DFT results

Within DFT (PBEsol), Cu2STe (#160) is found to have a lowest optical-branch frequency at the BZ center (negative for an imaginary mode) of 48.43 cm^-1. Within DFT (PBEsol), Ag2CaSnCl6 (#146) (on the lattice of Ag2PbSnCl6) is found to have a lowest optical-branch frequency at the BZ center (negative for an imaginary mode) of 31.03 cm^-1, an average ε∞ of 4.037, a n_avg (long-wavelength limit, mean over directions) of 2.009 and a refractive index difference ne − no of -0.060. TaGa2Al3 (#115) (on the lattice of HfGa2Al3) was studied in r2SCAN meta-GGA, where its lowest optical-branch frequency at the BZ center (negative for an imaginary mode) equals 98.30 cm^-1. Within MACE-MPA-0 (machine-learned potential), YZn2Ga2 (#139) is found to have a lowest optical-branch frequency at the BZ center (negative for an imaginary mode) of 63.94 cm^-1. Ag3BiSe4 (#215) was studied in DFT-LDA, where its lowest optical-branch frequency at the BZ center (negative for an imaginary mode) equals 18.51 cm^-1. AlBP2 (#115) (at 4 GPa) was studied in r2SCAN meta-GGA, where its lowest optical-branch frequency at the BZ center (negative for an imaginary mode) equals 196.4 cm^-1. SnHf2SiO8 (#71) was studied in DFT (PBEsol), where its lowest optical-branch frequency at the BZ center (negative for an imaginary mode) equals 42.41 cm^-1, its average ε∞ equals 4.546, its κl,avg (300 K) equals 11.91 W/m-K, its lattice thermal conductivity (κxx + κyy + κzz)/3 at 300 K with one isotope per element equals 12.03 W/m-K and its n_avg (long-wavelength limit, mean over directions) equals 2.132. Within DFT-LDA, ZnBiI (#63) (+1.6% uniaxial strain along [001]) is found to have a lowest optical-branch frequency at the BZ center (negative for an imaginary mode) of 10.59 cm^-1. Ca2Rh3As (#166) was studied in HSE06 hybrid DFT, where its lowest optical-branch frequency at the BZ center (negative for an imaginary mode) equals 96.71 cm^-1. HfTiNbC3 (#107) was studied in DFT (PBEsol), where its lowest optical-branch frequency at the BZ center (negative for an imaginary mode) equals 164.5 cm^-1, its phonon-limited basal-plane resistivity at 300 K equals 21.07 μΩ cm, its phonon-limited resistivity along the c axis at 300 K equals 16.81 μΩ cm, its electron-phonon coupling parameter equals 0.456 and its 300 K electron mean free path equals 7.002 nm. BaWF6 (#225) was studied in PET-MAD-S 1.6 (machine-learned potential), where its lowest optical-branch frequency at the BZ center (negative for an imaginary mode) equals 58.19 cm^-1. MgGa2S4 (#63) was studied in SevenNet-0 (machine-learned potential), where its lowest optical-branch frequency at the BZ center (negative for an imaginary mode) equals -101.2 cm^-1.